Computed values

Crystal	Space group	Case	Method	Remark	Surface energy [J/m²]
TaSi4N7	F-43m	(110) surface	r2SCAN	may be polar	2.80
CuGeAsTe	R3m	(10-14) surface	r2SCAN+rVV10	-	0.60
Al8 In10 P20 Si1 Zn1(-212) surface	P1, no. 1	alternative termination	r2SCAN+rVV10	-	0.99
Al6 As8 Mg1 Si1(106) surface	P-42m, no. 111	-	r2SCAN	-	0.83
Cs3 S4 Sb1(011) surface	Pnma, no. 62	-	r2SCAN+rVV10	-	0.26
Th1 Zr2(11-22) surface	P6/mmm, no. 191	-	r2SCAN+rVV10	-	1.72
Ba4 Hf3 Nb4 O15(100) surface	P4/mmm, no. 123	-	r2SCAN	-	1.31
B2 Mn4 Ru1 Si1(211) surface	I4/mcm, no. 140	-	r2SCAN	-	2.36
ordered Ba0.5Sr0.5Ni2V2O8(112) surface	I-4c2, no. 120	-	r2SCAN+U	-	0.93
ordered Cs0.5Na0.5BaHgSeSF(061) surface	C2/m, no. 12	-	r2SCAN+rVV10	perhaps lowered by a distortion	0.44
Ti3TaNbC4N	Cm	(010) surface	r2SCAN	-	1.69
Ge2 Ir1 Ni1(111) surface	Pmn2_1, no. 31	spin polarization neglected	r2SCAN	-	1.70